Simulation summary

compound, symmetry, functional, remark, magnetic moment [μB/atom]
BaNiTe3, Cmcm, r2SCAN, -, 0.00
Mg3Co2Ru, P-3m1, r2SCAN, -, 0.00
Mg2Cr5C3, R-3m, r2SCAN, the magnetic order is undecided, 0.00
SrIn2ZrN4, I-42m, r2SCAN, -, 0.00
Rb12AlGe4NbS18, Cm, r²SCAN+rVV10, -, 0.00
NbRuS4, P-1, r²SCAN+rVV10, -, 0.00
Li2AgF6, P-1, r2SCAN, -, 0.00
MgCo2Ga, Fm-3m, r2SCAN, -, 0.00